DFT results

AlN(0001) fully covered by NH2 and NH3 in a 3:1 ratio, one per top Al site, trichloro(cyclopentadienyl)hafnium adsorbed, 1.00 nm² cell / optB88-vdW//r2SCAN+rVV10 (remark: not checked against measurements; the polar slab has an unscreened field) / molecular ΔE_ads (negative for binding) -0.76 eV
aluminum amidinate Al(iPr-amd)(C2H5) on the NiAl (110) surface terminated by aluminum and nickel, iPr-amd: N,N'-diisopropylacetamidinate / rev-vdW-DF2 / adsorbate net charge from Bader charge analysis 0.40 e / work function change upon adsorption at one adsorbate per 1.64 nm² -1.03 eV / highest harmonic vibrational frequency of the adsorbate 3043 1/cm
low-density amorphous InGaZnO4 (5.53 g/cm³), Ga atom (bonded to 4 O; 2.93 Å from the defect) at interstitial H (charge -1; as a hydroxyl; nearest metals Zn at 2.3 Å, In at 2.6 Å, Zn at 2.9 Å, In at 2.9 Å and Ga at 2.9 Å) / DFT-r2SCAN (remark: such values missed their lab check; a learned potential made the glass; metals trap two of the electrons, and in HSE06 such forms are almost never as stable as charge +1) / ⁷¹Ga QCC (C_Q) -14.0 MHz / EFG asymmetry parameter η 0.48
MoNI2* dissociation to MoNI* and I* on the Mo/N termination of β-Mo2N(001) / rev-vdW-DF2 (remark: the saddle has no imaginary mode on a rigid slab) / Mo-I bond length in the transition state (breaking bond) 3.30 Å / net QTAIM charge on the adsorbate in the transition state -1.23 e / ZPE difference between transition state and initial state 0.00 eV
SiHCl3 on a C54 TiSi2(131) surface terminated by both Si and Ti atoms (indexed with a < b < c) / detailed balance with unit sticking on optB88-vdW//rev-vdW-DF2 (remark: the same calculation in rev-vdW-DF2 missed its lab check on binding energies) / log10(kd/s⁻¹) for desorption at 200 °C 5.9 / log10(kd/s⁻¹) for desorption at 300 °C 7.7 / log10(kd/s⁻¹) for desorption at 400 °C 8.9
Y-doped m-ZrO2 (P21/c, 12.5% cation substitution, 3.12% of O sites vacant for charge compensation, dopants filling successive cation planes normal to the polar-phase c axis), stress-free, Zr28Y4O62 cell / DFT-r2SCAN / orientationally averaged static dielectric constant, clamped cell 19.3 / average ion-clamped dielectric constant ε∞ 4.66 / minimum principal value of the static relative permittivity tensor at fixed strain 16.3 / middle principal static relative permittivity at fixed strain 20.0 / largest principal static relative permittivity ε^S 21.5
H* on clean α-Al2O3(0001), coverage 0.73 per nm² / r2SCAN+rVV10 / shortest interfacial H-O bond, adsorbate H to substrate O 0.97 Å
freestanding HfO2 membrane with (101) faces and 8 cation layers, derived from the polar oIII polymorph (Pca2_1), polar axis c, with 3 × (O replaced by 2 F) on each face per 36 Å² cell / r2SCAN+rVV10 (remark: not checked against measurements; it may have no barrier to the lower form; only metastable) / cation interlayer relaxation Δd_1,2 vs. bulk (counted from the P+ surface) -1.6 % / cation interlayer relaxation Δd_2,3 vs. bulk (counted from the P+ surface) 7.4 % / cation interlayer relaxation Δd_3,4 vs. bulk (counted from the P+ surface) -1.3 % / cation interlayer relaxation Δd_4,5 vs. bulk (counted from the P+ surface) 0.3 % / cation interlayer relaxation Δd_5,6 vs. bulk (counted from the P+ surface) 5.8 % / cation interlayer relaxation Δd_6,7 vs. bulk (counted from the P+ surface) 4.7 %
gaseous ZnH(OSiMe3), name: hydrido(trimethylsiloxo)zinc / B2GP-PLYP-D3(BJ)//ωB97X-D3(BJ) (remark: not checked against measurements) / vertical ionization energy 9.91 eV / IP_ad 8.84 eV / adiabatic electron affinity -0.04 eV / negative-ion vertical detachment energy 1.22 eV
single gas-phase pair of neutral Rh and In atoms, lowest electronic state found, classical scattering by the repulsive part of the potential, by centre-of-mass energy / scalar-relativistic LDA (remark: not checked against measurements) / transport cross section at 100 eV 5.15 Å² / transport cross section at 300 eV 3.34 Å² / transport cross section at 1000 eV 1.88 Å² / transport cross section at 3000 eV 1.04 Å²
gaseous SnEt2Cl, name: chlorodiethyltin / ωB97M-V//ωB97X-D3(BJ) / Sn 5p weight in the hole orbital created by vertical ionization 50 % / C 2p weight in the hole orbital created by vertical ionization 18 % / Sn 5s weight in the hole orbital created by vertical ionization 15 % / Cl 3p weight in the hole orbital created by vertical ionization 8 % / H 1s weight in the hole orbital created by vertical ionization 4 % / rms radius of the hole orbital for vertical ionization 2.0 Å
the gas-phase ligand exchange MoO2F2 + SiH2Cl2 → MoO2ClF + SiH2ClF / PW6B95-D3(BJ)//ωB97X-D3(BJ) (remark: not checked against measurements) / activation enthalpy ΔH‡ at 298 K for the singlet pathway from isolated reactants 41.5 kJ/mol
TaPtTe5 (Cmcm), r2SCAN structure, axes a < b < c / LAK (remark: without dispersion, so weakly bound layers or chains may lie too far apart) / a-axis ρ₀λ figure of merit in the constant-mean-free-path approximation 23.5 ×10⁻¹⁶ Ω m² / resistivity–mean free path product for transport along b, constant-λ approximation 523 ×10⁻¹⁶ Ω m² / resistivity–mean free path product for transport along c, constant-λ approximation 36.0 ×10⁻¹⁶ Ω m² / resistivity × mean free path (constant MFP, based on direction-averaged conductivity) 41.5 ×10⁻¹⁶ Ω m²
reaction W((CH3)3CN)2* → W(CH3C(CH2)(CH3)N)((CH3)3CN)* + H* on W(110) / rev-vdW-DF2 (remark: this method missed its lab check) / forward activation barrier from the adsorbed reactant 0.68 eV
oxygen-vacancy–nitrogen complex near the interface of an amorphous Al2O3 film on amorphous InGaZn4O7, 0.1 Å into the amorphous Al2O3 from interface 1 / DFT-HSE06 (remark: one site in one model; the glass itself may hold the carrier; includes a wider rearrangement of the stack; this method missed its lab check) / ε(+2/+1) − E_VBM, a-InGaZn4O7 1.60 eV / ε(+2/-1) − E_VBM, a-InGaZn4O7 1.61 eV
the reaction RuH2(PF3)4* → RuH(PF3)4* + H* on Ru/Si-terminated CsCl-type RuSi(110) / harmonic transition-state theory on r2SCAN+rVV10//rev-vdW-DF2 (remark: the same calculation in rev-vdW-DF2 missed its lab check on barriers) / log10 of the forward rate constant in s⁻¹ at 200 °C 10.0 / log10 of the forward rate constant in s⁻¹ at 300 °C 10.5 / log10 of the forward rate constant in s⁻¹ at 400 °C 10.9 / log10 kb (s⁻¹ per site, unit coverages) at 300 °C 9.1 / log10 γ at 300 °C, γ = reaction probability per gas-surface collision 0.0
CH3-covered Mo(321), 1.11 nm² cell / rev-vdW-DF2 (remark: the surface itself rearranges) / average E_ads at 12.6 adsorbates/nm², negative for exothermic adsorption -1.89 eV / average E_ads at 13.5 adsorbates/nm², negative for exothermic adsorption -1.78 eV
cubic GaAs (gallium(III) arsenide) (F-43m), (111) CTB, a rotation twin / HSE06 on r2SCAN geometries (remark: not checked against measurements) / planar fault energy 21.4 mJ/m²
Cl_Si defect in the topmost plane of the Si-terminated (021) surface of ZrSi2, axes c < a < b, Cl relaxes off the site / BEEF-vdW on rescaled rev-vdW-DF2 geometries (remark: the same calculation in rev-vdW-DF2 missed its lab check on pure metals) / substitution energy of Cl for Si (Cl referenced to gas-phase HCl minus ½ H2, Si to solid Si) -1.74 eV / E_seg (vs. equivalent site 5.6 Å deep, negative when this site is preferred) -3.98 eV
polar orthorhombic (Pca21) HfO2 with Ce on 6.25% of the cation sites, (001) film at 0% biaxial strain, one quasi-random Hf30Ce2O64 cell, single domain, axis 1 the long one and 3 along the polarization as counted from fluorite / DFT-r2SCAN (remark: not checked against measurements) / effective piezoelectric coefficient d33,f of a clamped film along the film normal -3.40 pm/V
rocksalt (RS) AlN supercell with substitutional doping of 8.33 Mg per 100 cations and 8.33 O per 100 anions, stress-free, one quasi-random Al44Mg4N44O4 cell / DFT (LDA) (remark: not checked against measurements) / unit-cell edge length a 4.028 Å
single gas-phase pair of neutral Be and Zr atoms, lowest electronic state found, classical scattering by the repulsive part of the potential, Zr striking Be at rest, by laboratory energy / scalar-relativistic r2SCAN (remark: not checked against measurements) / stopping cross section due to elastic nuclear collisions at 1112 eV 412 eV Å² / stopping cross section due to elastic nuclear collisions at 3337 eV 658 eV Å² / stopping cross section due to elastic nuclear collisions at 11122 eV 957 eV Å² / stopping cross section due to elastic nuclear collisions at 33367 eV 1140 eV Å²
a-GaZnO (Ga:Zn = 5:1), O atom (bonded to 2 Ga and 1 Zn; 3.13 Å from the defect) at interstitial H (charge -1; as a hydroxyl; nearest metals Ga at 2.5 Å, Ga at 2.6 Å, Ga at 2.6 Å, Ga at 2.7 Å and Ga at 2.8 Å) / DFT-r2SCAN (remark: not checked against measurements; a learned potential made the glass; metals trap two of the electrons, and in HSE06 such forms are almost never as stable as charge +1; without the cell's charged background, about 0.2 eV higher per unit of positive charge; with the core hole its sign may differ) / initial-state oxygen 1s core-electron binding energy minus its mean value in the film without defects -0.08 eV / initial-state ΔBE(O 1s) vs. the same atom without the defect 0.21 eV
zinc-blende AlAs (F-43m), P on As's site, neutral, 1e20 defects/cm³ / PBEsol (partly with r2SCAN force constants) + T-matrix and Boltzmann transport (remark: the same calculation in r2SCAN missed its lab check) / κL at 200 K 77.0 W m-1 K-1 / κL at 400 K 37.5 W m-1 K-1 / κL at 600 K 24.0 W m-1 K-1